Simulation summary

With transition-state theory on rev-vdW-DF2//r²SCAN+rVV10 (no better than guessing on published processes), we obtain for the initial uptake of MoCl5 after the inhibitor aniline (100 Pa; a full layer wherever it stays) on clean C54-TiSi2(001) relative to a-SiO2 with a surface coverage of 4.1 OH nm⁻² (p_precursor = 10 Pa) (remark: this method missed its lab check on sticking probabilities; first steps on ideal surfaces, not a film's selectivity; one patch of a glass that a learned potential made; the limits are for a further step that takes 1 s or no time; the slab has a lower form; this approach missed its lab check on selectivity; uptake on SiO2 may be too low; uptake on TiSi2(001) is rough) a lower limit of log10 of the uptake rate on TiSi2(001) over that on SiO2 (250 °C) of -20.6, a lower limit of log10 of the uptake rate on TiSi2(001) over that on SiO2 (400 °C) of -16.0, a lower limit of log10 of the uptake rate on TiSi2(001) over that on SiO2 (550 °C) of -14.2, a upper limit of log10 of the uptake rate on TiSi2(001) over that on SiO2 (250 °C) of -16.1, a upper limit of log10 of the uptake rate on TiSi2(001) over that on SiO2 (400 °C) of -12.5 and a upper limit of log10 of the uptake rate on TiSi2(001) over that on SiO2 (550 °C) of -10.2.